Computed values

| Compound | Symmetry | System | Method | Remark | Electron effective mass m* [m_0] | measured |
|---|---|---|---|---|---|---|
| HfZrSe₄ | #59 | - | GGA-PBE | doubtful: the gap is so narrow that the bands may be inverted | 0.48 | - |
| tetragonal LaOF | - | - | GGA-PBE | - | 1.25 | - |
| GeSb2SeTe3 | - | sheet, -1.5% biaxial strain in its plane | GGA-PBEsol | - | 0.10 | - |
| Cd₆ZnS₇ | #119 | under biaxial strain of -3% in the (110) plane | LDA | - | 0.12 | - |
| In3GaSe4 | P3m1 | -0.5% uniaxial strain along [0001] | PBE+D3 | - | 0.07 | - |
| ZnCd₂WN₄ | #7 | under biaxial strain of -1.5% in the (001) plane | r²SCAN | - | 0.78 | - |
| Al₂SbAs | #31 | - | PBE+D3(BJ) | - | 0.35 | - |
| Cs2LiPb3I9 | P-3m1 | - | GGA-PBE | - | 0.19 | - |
| alpha-Si₃N₄ | - | under biaxial strain of -2.25% in the (0001) plane | LDA | - | 0.71 | Si3N4 (amorphous): electron mass = 0.5 m_e (film, approximate value) |
| Mg₂SnGeN₄ | #7 | biaxially strained by +2% in the (001) plane, cell otherwise fixed | GGA-PBE | - | 0.19 | - |
| Ga2AlPAs2 | Imm2 | - | GGA-PBE | - | 0.07 | - |
| CuSbOS | #160 | - | GGA-PBEsol | - | 0.57 | - |